| Compound | Symmetry | Case | measured | Theory | Remark | Result |
|---|---|---|---|---|---|---|
| Fe3Rh4Al | P4/mmm | - | - | r2SCAN meta-GGA | - | modulus of elasticity in shear 93 GPa; modulus of elasticity 243 GPa |
| Ag2ZnSnS4 | I-42m | - | - | AFQMC on cohesion (with the RPA's size correction) | - | E_coh (AFQMC) 3.32 eV/atom; relative correlation contribution to the cohesive energy 46 % |
| Ag2InAlTe4 | I-4 | - | - | r2SCAN+rVV10 | - | calculated electronic band gap 1.09 eV |
| Ca2SeBr2 | P-3m1 | - | - | HSE06 hybrid DFT | - | calculated electronic band gap 4.30 eV |
| La2O2Te | I4/mmm | - | - | HSE06 hybrid DFT | - | calculated direct gap E_g^dir 3.06 eV; ρ 6.52 g cm⁻³; energy relative to competing phases -206 meV atom⁻¹ |
| (20-1)-oriented AgAsO2 surface | C2 | - | - | r2SCAN meta-GGA | - | surface energy per unit area 0.48 J/m^2 |
| CaNdNiO4 | I4mm | - | - | r2SCAN meta-GGA | 4f moments left out | total magnetic moment per atom 0.00 μ_B/atom |
| (001)-oriented C7H4OClF surface | P21/c | - | - | r2SCAN+rVV10 | - | surface energy per unit area 0.12 J/m^2 |
| SrB4O6F2 | P-1 | - | - | diffusion Monte Carlo on cohesion (with LDA's fixed nodes) | - | atomisation energy per atom calculated with diffusion QMC 6.39 eV/atom |
| ScCoSi | Pnma | double counting: fixed, bands: pbesol, kelvin: 600 | - | PBEsol+DMFT at 600 K with a fixed double counting | - | magnetic-ion character at the poorer band edge in DMFT, set to 0 if gapless or if a wide band determines the gap 0.00 % |
| NdMgAsO | P4/nmm | - | - | r2SCAN+rVV10 | - | ρ 5.53 g cm⁻³; energy relative to competing phases 223 meV atom⁻¹ |
| 3R-AgScO2 | - | - | - | r2SCAN+rVV10 | - | total magnetic moment per atom 0.00 μ_B/atom |
| Hf2SnC MAX phase | - | - | - | r2SCAN meta-GGA | - | volume per atom 17.3 A^3/atom |
| (210)-oriented antiperovskite Li3OCl surface | - | - | - | r2SCAN meta-GGA | - | surface energy per unit area 0.71 J/m^2 |
| ZnCN2 | I-42d | - | - | r2SCAN meta-GGA | - | bulk modulus B 79 GPa |
| (100)-oriented Ba2MnO4 surface | Pnma | - | - | r2SCAN meta-GGA | may be polar | surface energy per unit area 0.70 J/m^2 |
| stishovite (SiO2) | - | - | formation enthalpy -874.4 kJ/mol (stishovite, 298 K) | r2SCAN meta-GGA | - | E_f -2.88 eV/atom |
| GdZnGaGe2 | P3m1 | - | - | GGA-PBEsol | - | calculated electronic band gap 0.00 eV |
| vivianite (Fe3(PO4)2·8H2O) | - | - | - | r2SCAN+U+rVV10 | - | E_f -1.47 eV/atom |
| CoAl2F9 | P-3m1 | - | - | HSE06 hybrid DFT | - | E_f -3.22 eV/atom |
| K2NiF4-type Ba2SnO4 | - | - | Ba2SnO4 (I4/mmm): density 6.4 g/cm³ (nanostructure, experimental, nanocrystalline powder, hydrostatic in toluene) | r2SCAN meta-GGA | - | ρ 6.60 g cm⁻³; energy relative to competing phases -30 meV atom⁻¹; E_coh 5.28 eV/atom |
| HfPS | Immm | - | - | HSE06 hybrid DFT | - | total magnetic moment per atom 0.00 μ_B/atom |
| BaAgP | P63/mmc | - | - | r2SCAN+rVV10 | - | E_f -0.89 eV/atom |
| IrCuB | Fdd2 | - | - | r2SCAN meta-GGA | - | bulk modulus B 202 GPa |
| Ba3PbF8 | I4/mmm | - | - | GW (G0W0@HSE06) | - | calculated electronic band gap 9.11 eV |
| MnRh2O4 | Fd-3m | - | - | r2SCAN meta-GGA | - | E_f -1.24 eV/atom |
| (111)-oriented La3ThH8 surface | Pm-3m | - | - | r2SCAN meta-GGA | - | surface energy per unit area 0.80 J/m^2 |
| Sr2TcO4 | I4/mmm | - | - | PBEsol+DMFT at 600 K, paramagnetic | - | instantaneous on-site magnetic moment m_inst (DMFT) 2.78 μB; long-time local moment from DMFT 2.53 μB; charge gap of the paramagnetic DMFT solution 0.8 eV |
| Bi2TeS2 | R3m | - | - | r2SCAN+rVV10 | - | calculated electronic band gap 0.94 eV |
| CaMgF4 | Cmc21 | - | - | r2SCAN meta-GGA | - | volume per atom 12.3 A^3/atom |
| Ti3ZnO | Pm-3m | - | - | r2SCAN meta-GGA | - | modulus of elasticity in shear 55 GPa; modulus of elasticity 147 GPa |
| A15 Ti3Ir | Pm-3n | - | - | GGA-PBEsol | - | bulk modulus B 179 GPa |